Within WC, hexagonal palladium silicide Pd₂Si [P6₃/mmc, hexagonal] is found to have a DOS within ~0.2 eV of EF of 0.458 states/eV per atom.
Within SCAN+rVV10, hexagonal Sc-Pd-Ga compound ScPdGa [P6₃/mmc, hexagonal] is found to have a DOS within ~0.2 eV of EF of 0.409 states/eV per atom and a relative energy vs. the Pnma polymorph of 14.11 meV/atom.
ZrTa3 [Fm-3m] (on the lattice of TiTa3) was studied in BEEF-vdW, where its DOS within ~0.2 eV of EF equals 1.502 states/eV per atom, its Fermi-surface average of vF equals 4.845 10⁵ m/s, its VRH shear modulus G equals 56.58 GPa, its E_VRH equals 155.7 GPa, its elastic stiffness coefficient c11 equals 266.8 GPa and its elastic stiffness coefficient c12 equals 181.6 GPa.
tetragonal Ca-Pd-Ag-Pb compound CaPdAgPb₂ [I4̄m2, tetragonal] was studied in LAK, where its DOS within ~0.2 eV of EF equals 0.532 states/eV per atom.